Computed values

Si0.5Ge0.5(100)-(2×1) with the dangling bond of each dimer atom saturated by one H, reaction Ge-H* + GeH4 → Ge-GeH3* + H2, 1.22 nm² periodic slab model | HSE06-D3(BJ)//r²SCAN+rVV10 (remark: r2SCAN+rVV10 missed its lab check on barriers; one random arrangement of the alloy) | activation barrier relative to the adsorbed state: 2.03 eV | transition-state energy relative to the separated reactants: 1.71 eV
gas-phase reaction Ga(NMe2)(OiPr)2 → Ga(OiPr)2 + NMe2 | r²SCAN-D4//PBE0-D3(BJ) (remark: not checked against measurements) | enthalpy of bond dissociation at 298 K: 271.5 kJ/mol
single Cu adatom on α-cristobalite SiO2(101) with 4.9 Si-H per nm², adsorbed without reacting with the surface | DFT (PBEsol) (remark: the same calculation in r2SCAN+rVV10 missed its lab check) | single-atom adsorption strength relative to the gas-phase atom (higher = more strongly bound): 0.22 eV
GaN(0001) surface with hydrogen adatoms, reaction SiH2(g) + H* → SiH3* (insertion in a surface bond) at a surface Ga atom, θ_H = 0.75 ML, cell area 1.05 nm² | rev-vdW-DF2//r²SCAN+rVV10 (remark: not checked against measurements) | E_a from the adsorbed state: 0.48 eV | barrier for the reverse reaction: 1.46 eV
Si, In_Si–V_Si pair, net spin moment: 2 μB for charge -1, 1 μB for charge -2 | DD-r²SCAN (remark: it has rearranged away from the named sites; the spin is unsure; such values missed their lab check) | lattice relaxation energy in charge state -1, starting from the relaxed structure of charge state -2: 0.04 eV | electron–phonon coupling strength (Huang–Rhys factor) in charge state -1, from the geometry of charge state -2: 1.7 | energy of the effective phonon mode at charge -1, 1D configuration coordinate for the -1/-2 transition: 25 meV | lattice relaxation energy in charge state -2, starting from the relaxed structure of charge state -1: 0.04 eV | electron–phonon coupling strength (Huang–Rhys factor) in charge state -2, from the geometry of charge state -1: 1.6 | energy of the effective phonon mode at charge -2, 1D configuration coordinate for the -1/-2 transition: 24 meV
B2 BeCu, after r2SCAN structural relaxation | LAK + Boltzmann transport with a constant mean free path (remark: the same calculation in r2SCAN missed its lab check) | weak-field ordinary Hall coefficient at 295 K: 0.459 ×10⁻¹⁰ m³/C
amorphous ZrO2, reaction Zr-O + HCl → Zr-Cl + H-O of one molecule with one Zr-O bond, at one 2.02 Å bond picked as typical, with the attacked Zr bonded to 7 O, and the leaving O to 3 Zr at angles of 107° and 145° to the bond, in the product | r²SCAN+rVV10 (remark: a learned potential made the glass; other bonds change too; the molecule falls apart with no barrier; the attacked bond doesn't fully break) | Bader charge on the attacked Zr atom: 2.64 e | q_Bader(leaving O): -1.32 e | Bader effective charge of the Cl atom originating from the molecule: -0.70 e | Bader charge of the transferred hydrogen: 0.64 e
NaCl-type AlN with 6.25% Zn and 2.08% Mo substitution on the cation sublattice, relaxed lattice parameters and positions (zero stress), one Al44Zn3MoN48 SQS, no configurational averaging | r²SCAN+rVV10 (remark: not checked against measurements) | a-axis length: 4.062 angstrom
aqueous equilibrium [GeF3]⁻ + F⁻ ⇌ [GeF4]²⁻ | ωB97M-V/C-PCM//B3LYP-D4 with no outer waters (remark: the same calculation in ωB97M-V/SMD missed its lab check) | decadic logarithm of the complexation constant at 25 °C: -3.9
gas-phase ion-pair formation e⁻ + GeMe3(OtBu) → GeMe2(OtBu)⁺ + CH3⁻ + e⁻ | r²SCAN-D4//ωB97X-D3(BJ) (remark: not checked against measurements) | 0 K thermochemical threshold energy: 9.39 eV
rutile SnO2 in P42/mnm, N on O's site, charge 0, spin 1/2, about C2v symmetry, nucleus: Sn with 5 O at 2.05 to 2.08 Å and 1 N at 2.11 Å, 2.11 Å from the atom with the most spin, mean of 2 alike | PBEsol on HSE06 geometries | site spin magnetisation (Voronoi-cell integration): -0.005 electrons
TaN in P-6m2, #187, interstitial Ni diffusion | RPBE on r²SCAN geometries (remark: not checked against measurements) | activation energy for migration within the (001) plane: 3.97 eV | upper limit on the migration energy for diffusion in all three dimensions: 4.35 eV | highest saddle-point energy along the Ni diffusion path relative to bulk Ni: 10.30 eV
the gas-phase reaction Sr(OiPr)2 → SrH(OiPr) + Me2CO | r²SCAN-D4//PBE0-D3(BJ) (remark: not checked against measurements) | heat of reaction at 298 K (ΔH, negative if exothermic): 211.0 kJ/mol
TaC in Fm-3m, #225, F at a vacancy trap on the C sublattice, F with 6 Ta and 12 C neighbors, including C vacancy formation, chemical potentials from gaseous F2 for F and the pure element for C | DFT (r2SCAN) (remark: not checked against measurements) | energy of solution ΔE_sol (ZPE not included): -1.69 eV | dissolution energy including zero-point vibrational energy: -1.69 eV
clean Cu(111), reaction HfCp(NMe2)3 → C11H22HfN3* + H* (by C-H scission; HfCp(NMe2)3 = (cyclopentadienyl)tris(dimethylamido)hafnium), 0.88 nm² periodic slab model | rev-vdW-DF2//r²SCAN+rVV10 (remark: r2SCAN+rVV10 missed its lab check on barriers; crowded by its periodic images) | activation barrier relative to the adsorbed state: 0.46 eV
polar o-Hf0.5Zr0.5O2 with 3.12% of the cations replaced by Mg and 1.56% of the O sites left vacant as compensation, (001) epitaxial film, biaxial strain of -2%, alloy modelled by one Zr16Hf15MgO63 SQS, spatially uniform switching via a tetragonal structure | r²SCAN+rVV10 (remark: not checked against measurements) | transition-state energy for polarization switching, relative to the initial polar state: 51.4 meV per formula unit | relative energy of the reversed state (initial state = 0, dopants not redistributed): 12.8 meV per formula unit | half the switched polarization along c: 55.5 μC/cm²
Si32C16O48H32 supercell representing OSG (SiCOH) with one CH2 bridge per three oxygen bridges, one Ne atom, at the bottleneck in one periodic cell, closest contact 2.07 Å between Ne of the gas and H of the glass, opening centred 1.85 Å from the nearest atom of the undisturbed structure | r²SCAN+rVV10 (remark: the glass is a bond-switching model) | diffusion jump length λ: 4.3 angstrom | Δr_max of the glass atoms (initial to final state of the jump): 0.2 angstrom | single-hop migration barrier from the shallower site (coarser settings): 0.15 eV | energy barrier for that single jump from its lower-energy side at coarser settings: 0.17 eV
antipolar orthorhombic (Pbca) HfO2 with La on 6.25% of the cation sites and compensating vacancies on 1.56% of the O sites, with the dopants filling adjacent cation planes in turn, normal to the polar phase's c axis, variable-cell relaxation to zero stress, Hf30La2O63 supercell | r²SCAN+rVV10 | volume per cation: 33.49 Å³
η-Ni2Nb3Si, after r2SCAN structural relaxation | r²SCAN + Boltzmann transport with a constant mean free path (remark: not checked against measurements) | [ρ(B) − ρ(0)]/ρ(0) (orbital, B ⊥ J, mean of three axes, Bλ = 100 T nm): 6.2 % | [ρ(B) − ρ(0)]/ρ(0) (orbital, B ⊥ J, mean of three axes, Bλ = 1000 T nm): 110 % | longitudinal orbital MR (three-axis average, field × mean free path = 100 T nm): 3.9 % | longitudinal orbital MR (three-axis average, field × mean free path = 1000 T nm): 41 %
OH-terminated a-MoO3 (4.1 OH/nm²) as a model for molybdenum native oxide, reaction MoCl5 → MoCl4* + Cl* at a full inhibitor layer of butanethiol (bound by BuSH + OH* → C4H9S* + H2O; 4.1 per nm²), less one molecule per cell,, 10 Pa gas pressure, 1.46 nm² cell | transition-state theory on rev-vdW-DF2//r²SCAN+rVV10 (remark: not checked against measurements; a structure isn't fully relaxed; from a constrained structure, not a true saddle; may be too low, as electrons probably enter the slab's coarsely sampled conduction band; one patch of a glass that a learned potential made; with estimated vibrations) | log10 of the forward rate constant from the adsorbed state (s⁻¹) at 400 °C: 7.6
hexagonal ZrP in P63/mmc, r2SCAN structure | hybrid DFT (HSE06) | ballistic conductance per unit area across the (0001) plane: 0.229 ×10¹⁵ S/m² | ballistic conductance per unit area across the (10-10) plane: 0.308 ×10¹⁵ S/m² | ballistic conductance per unit area across the (11-20) plane: 0.315 ×10¹⁵ S/m² | ballistic conductance per unit area across the (10-11) plane: 0.305 ×10¹⁵ S/m²
a-Ta2O5 slab with 4.7 surface OH per nm², reaction SiMe2(NMe2)2 → SiMe2(NMe2)* + NMe2* (SiMe2(NMe2)2 = bis(dimethylamino)dimethylsilane), 1.27 nm² periodic slab model | r²SCAN+rVV10 (remark: one patch of a glass that a learned potential made; the slab has a lower form) | Si–O separation at the saddle point for the bond that forms: 1.94 angstrom | N–Ta separation at the saddle point for the bond that forms: 2.22 angstrom | d_TS(Si–N) of the bond cleaved in the reaction: 2.05 angstrom | lower bound on the imaginary frequency of the transition state: 54 cm^-1
a-InGaZnO (In:Ga:Zn = 3:1:1), O atom (bonded to 3 In and 1 Ga at 1.98 to 2.45 Å), undefected host, quenched structure no. 2 | HSE06 on r²SCAN geometries (remark: such values missed their lab check; a learned potential made the glass) | electric quadrupole coupling constant C_Q of the O-17 nucleus: -1.65 MHz
O vacancy decorated with 2 H atoms near the amorphous HfO2/amorphous InGaZnO4 interface, 6.3 Å deep in a-InGaZnO4, measured from interface 1 | hybrid DFT (HSE06) (remark: one site in one model; the passivant doesn't stay bonded at the defect; this method missed its lab check) | isotropic 69Ga hyperfine splitting constant of the atom bearing the most spin density, in the +3 charge state: 1073.9 MHz